compound	symmetry	theory	rms Fermi velocity [10⁵ m/s]	Drude plasma frequency for E ∥ a [eV]	intraband plasma frequency for b-axis polarisation [eV]	ħω_p,c [eV]
PtAl5	I4/mcm	r²SCAN	7.68	2.90	2.90	5.69
LuCu4Al8	I4/mmm	r²SCAN	6.67	4.43	4.43	4.61
monoclinic Ni5Ge3	C2/c	r²SCAN	3.14	3.19	3.62	3.44
Ni3Cu2Al	P4mm	r²SCAN	3.58	3.97	3.97	2.28
orthorhombic Ir3Ge2	Cmcm	r²SCAN	5.04	5.47	2.35	2.06
orthorhombic NbNiAl	Amm2	r²SCAN	1.93	1.74	2.64	2.45
MnNi7	P4/mmm	r²SCAN	3.50	5.67	5.67	5.75
rhombohedral Hf2CuAl3	R-3m	r²SCAN	4.01	3.70	3.70	3.85
D022 NbAl3	-	r²SCAN	3.33	1.54	1.54	1.76
trigonal Ho2Rh3In	P-3m1	r²SCAN	4.67	3.09	3.09	3.01
LaIr2Ge2	P4/nmm	r²SCAN	4.54	4.48	4.48	2.04
hexagonal HfCoGa	P-62m	r²SCAN	2.60	2.20	2.20	3.26
D022 TiAl3	-	r²SCAN	5.46	4.54	4.54	4.14
orthorhombic Y2Cu3	Cmcm	r²SCAN	4.29	3.67	2.89	4.70
L12 UAl3	-	r²SCAN	5.82	4.83	4.83	4.83
orthorhombic Ca5Ni17Ge8	Amm2	r²SCAN	2.48	3.23	2.27	1.50
tetragonal Fe3Ni4Ga	I4/mmm	r²SCAN	4.64	4.82	4.82	4.70